Simulation summary

[PBEsol] SiSe2 (I-42d): direction-averaged lattice contribution to the thermal conductivity at 300 K = 4.498 W/m·K, lattice thermal conductivity perpendicular to the c axis at 300 K = 4.177 W/m·K, κL along the c axis at 300 K = 5.140 W/m·K, mean phonon thermal conductivity κph at 300 K, excluding phonon-isotope scattering = 4.674 W/m·K
[PET-MAD-S 1.6 (machine-learned potential)] boron antimonide (F-43m): direction-averaged lattice contribution to the thermal conductivity at 300 K = 354.8 W/m·K, mean phonon thermal conductivity κph at 300 K, excluding phonon-isotope scattering = 630.9 W/m·K